Crystal, System, Method, Result
chlorine-terminated Si₀.₅Ge₀.₅ (100) in the 2×1 reconstruction with singly capped dimer atoms, "recoil ejection of SiCl from the surface, kick along the outward normal to the group SiCl as a whole, which has 3 Si-Ge bonds to the surface and whose Si lies 2.03 Å below the highest atom, 1.22 nm² cell at 0 K, one trajectory after a recoil of 7.69 eV", r2SCAN molecular dynamics, magnetic moment within the SiCl's atomic spheres (at 12.38 fs) 0.00 μB; magnetic moment within the SiCl's atomic spheres (at 24.25 fs) 0.00 μB; magnetic moment within the SiCl's atomic spheres (at 37.85 fs) 0.21 μB; magnetic moment within the SiCl's atomic spheres (at 54.86 fs) 0.11 μB; magnetic moment within the SiCl's atomic spheres (at 74.87 fs) 0.09 μB; magnetic moment within the SiCl's atomic spheres (at 98.87 fs) 0.13 μB
"initially bare Si(100), with buckled dimers (p(2×2)), then modified (added HCl: 3.4 per nm²)", "recoil ejection of SiCl from the surface, kick along the outward normal to the group SiCl as a whole, which has 3 Si-Si bonds to the surface and whose Si lies 1.95 Å below the highest atom, 1.18 nm² cell at 0 K, one trajectory after a recoil of 10.13 eV", r2SCAN molecular dynamics, magnetic moment within the SiCl's atomic spheres (at 111.53 fs) 0.17 μB; magnetic moment within the SiCl's atomic spheres (at 142.33 fs) 0.28 μB